* Ir4AgCu (space group Amm2, #38), under uniaxial strain of -2.4% in the [010] direction: r2SCAN meta-GGA average DOS within approximately ±0.2 eV of the Fermi level 1.073 states/eV per atom, strain energy 8.573 meV per atom, uniaxial tensile stress (negative in compression) -8.901 GPa
* Au2CoSn (space group Fm-3m, #225): optPBE-vdW (remark: not the ground state) average DOS within approximately ±0.2 eV of the Fermi level 0.919 states/eV per atom, average Fermi velocity 3.143 10⁵ m/s, spin polarisation near the Fermi level -64.37 %, largest on-site spin moment 1.706 μ_B
* La4IrRh3Au2 (space group Cm, #8), under uniaxial strain of +2.25% in the [100] direction: r²SCAN+SOC average DOS within approximately ±0.2 eV of the Fermi level 0.607 states/eV per atom
* Sc4N (space group Cmce, #64): WC average DOS within approximately ±0.2 eV of the Fermi level 1.878 states/eV per atom
* Ta3Mo4 (space group R3m, #160): vdW-DF3-opt1 average DOS within approximately ±0.2 eV of the Fermi level 0.526 states/eV per atom
* Ta2Ru (space group C2/m, #12), under uniaxial strain of -2.4% in the [100] direction: GGA-PBEsol average DOS within approximately ±0.2 eV of the Fermi level 0.709 states/eV per atom, strain energy 6.351 meV per atom, uniaxial tensile stress (negative in compression) -5.401 GPa
* HfCuSn (space group P6_3/mmc, #194): GGA-PBEsol (remark: doubtful: the k-mesh, or the interpolation on it, may be too coarse) average DOS within approximately ±0.2 eV of the Fermi level 0.347 states/eV per atom
* Nb3Al2Mo4 (space group P-3m1, #164), -4.5% uniaxial deformation along [1-100], cell otherwise fixed: vdW-DF average DOS within approximately ±0.2 eV of the Fermi level 0.640 states/eV per atom